DFT results

Crystal & Case & Method & Remark & (+2/+1) thermodynamic transition level above the valence band edge [eV] & (+1/0) thermodynamic transition level above the valence band edge [eV] \\
\hline
ferroelectric orthorhombic hafnium oxide & Si incorporated on the O sublattice, Wyckoff 4a site, coordinated by 3 Hf and 1 O, mean neighbour distance 2.21 Å & G0W0 from r²SCAN + r²SCAN relaxation energies & a charge may not be stable; the host's gap may be too narrow; not converged with the cell's size; not checked against measurements & 4.19 & 4.07 \\